Simulation summary

r²SCAN predicts that Li$_2$CdTiO$_4$ (I$\bar{4}$2m, No. 121) has an enthalpy of formation of -2.41 eV per atom.
r²SCAN gives Sc4Pd2In5 (P2/m) an enthalpy of formation of -0.66 eV per atom.
r²SCAN gives Pr3GaO6 (Cmc21) an enthalpy of formation of -3.25 eV per atom.
r²SCAN predicts that Ru3Pt (Pm-3m) has an enthalpy of formation of 0.06 eV per atom.
r2SCAN+rVV10 predicts that GaSn2As (I-42d) has an enthalpy of formation of -0.07 eV per atom.
r²SCAN gives NdPdAs (P6$_3$/mmc, No. 194) an enthalpy of formation of -1.32 eV per atom.
r2SCAN+rVV10 gives niobium tetratelluride (P4/mcc, No. 124) an enthalpy of formation of -0.37 eV per atom.
r2SCAN+rVV10 gives Tl$_2$PbZrSe$_4$ (C2/c, No. 15) an enthalpy of formation of -0.96 eV per atom.
r²SCAN gives Bi$_8$CuGa$_{16}$S$_{31}$ (P1, No. 1) an enthalpy of formation of -0.65 eV per atom.
HSE06 gives SmBi$_3$O$_4$Cl$_4$ (Pmm2, No. 25) an enthalpy of formation of -1.75 eV per atom.
r2SCAN+rVV10 gives indium zinc sulfide (R3m, No. 160) an enthalpy of formation of -0.76 eV per atom.
HSE06 gives AgIn$_3$Sb$_2$Te$_2$ (P$\bar{4}$m2, No. 115) an enthalpy of formation of -0.32 eV per atom.
r²SCAN gives Ca$_4$PtCu$_3$ (Pmm2, No. 25) an enthalpy of formation of -0.36 eV per atom.
r²SCAN gives Mg$_2$O(SO$_4$) (C2/m, No. 12) an enthalpy of formation of -2.29 eV per atom.
r2SCAN+U predicts that Sc$_2$MoO$_6$ (P321, No. 150) has an enthalpy of formation of -3.05 eV per atom.
r2SCAN+rVV10 gives Ca2MgCu2 (P4/mbm) an enthalpy of formation of -0.07 eV per atom.
r2SCAN+rVV10 gives LaAl$_2$Si$_2$ (P$\bar{3}$m1, No. 164) an enthalpy of formation of -0.46 eV per atom.
r²SCAN gives BaThCd$_4$ (P6/mmm, No. 191) an enthalpy of formation of -0.31 eV per atom.
r2SCAN+U predicts that Lu2Mo4O15 (P-1) has an enthalpy of formation of -2.46 eV per atom.
optB86b-vdW gives Ge2Se3 (R-3m) an enthalpy of formation of -0.21 eV per atom.
r²SCAN gives Zr$_4$BN$_2$ (P4$_1$22, No. 91) an enthalpy of formation of -1.34 eV per atom.
r²SCAN gives LiHoW$_2$O$_8$ (C2/c, No. 15) an enthalpy of formation of -2.76 eV per atom.
r2SCAN+rVV10 gives Ca2In2S5 (P-3m1) an enthalpy of formation of -1.49 eV per atom.
r2SCAN+rVV10 predicts that LaMg$_5$Ga$_2$ (Immm, No. 71) has an enthalpy of formation of -0.29 eV per atom.